First-principles data

When W$_{3}$GeSi$_{5}$ (Fmm2, no. 42) is calculated with SevenNet-0 (machine-learned potential), the formation energy is -0.33 eV/atom.
We ran r2SCAN on BaPbSn2O6 (I-42m) (remark: doubtful: it includes the strain energy of another functional's geometry) and found that its formation energy is -2.02 eV/atom.
When AgLiF$_{2}$ (Pmn2$_{1}$, no. 31) is calculated with r2SCAN, the formation energy is -2.11 eV/atom.
We ran AM05 on SrAl2TiO6 (I-42m) (remark: doubtful: it includes the strain energy of another functional's geometry) and found that its formation energy is -2.86 eV/atom.
We ran SevenNet-0 (machine-learned potential) on AgLi$_{2}$F$_{6}$ (Cmmm, no. 65) and found that its formation energy is -1.71 eV/atom.
We ran PBEsol on Lu4Ti3O12 (R-3) (remark: doubtful: it includes the strain energy of another functional's geometry) and found that its formation energy is -3.47 eV/atom.
When MgHgAl4O8 (F-43m) is calculated with MACE-MPA-0 (machine-learned potential), the formation energy is -2.67 eV/atom.
When NiPdFe$_{6}$ (P4/mmm, no. 123) is calculated with PBEsol, the formation energy is 0.08 eV/atom.
When Hf2MnNi (P4/mmm) is calculated with PBE, the formation energy is -0.32 eV/atom.
We ran SevenNet-0 (machine-learned potential) on tin(II) oxide (Cmc2$_{1}$, no. 36) (remark: doubtful: it includes the strain energy of another functional's geometry) and found that its formation energy is -1.20 eV/atom. As measured, SnO (romarchite, P4/nmm) has a formation enthalpy of -280.71 kJ/mol.
We ran PET-OMat-S (machine-learned potential) on Cu$_{2}$Ni (I4/mmm, no. 139) and found that its formation energy is 0.01 eV/atom.
When GaScYN$_{3}$ (P3m1, no. 156) is calculated with PBE, the formation energy is -1.13 eV/atom.
We ran PBE+D3(BJ) on InGaTe2 (P-3m1) and found that its formation energy is -0.26 eV/atom.
When SnMoSe2Te2 (P-6m2) is calculated with SCAN (remark: doubtful: it includes the strain energy of another functional's geometry), the formation energy is -0.20 eV/atom.
We ran PET-MAD-S 1.6 (machine-learned potential) on GaSnCu$_{6}$ (Pmm2, no. 25) and found that its formation energy is -0.04 eV/atom.
When Na3In2F5 (I4/mmm) is calculated with r2SCAN+rVV10 (remark: doubtful: it includes the strain energy of another functional's geometry), the formation energy is -2.48 eV/atom.